DFT results

Compound & System & Theory & Remark & E$_B$(Hf 4f7/2) (adsorbate-free surface E$_{vac}$ = 0, calibrated to one experimental line) [eV] \\
\hline
amorphous HfO$_2$ with 6.7 OH groups/nm² & surface Hf atom (bonded to 6 O, and to O of the adsorbate; 3.2 Å below the adsorbate-free surface's top heavy atom) beside intact adsorbed AlMe2(OiPr), adsorbed at an areal density of 0.84/nm² & PBEsol ΔSCF on r²SCAN+rVV10 geometries & its lab check passed, but had no case like this; one small patch, and a learned potential made the glass; its calibration, in a metal, may not carry over; less sure for a transition metal in a compound & 20.48 \\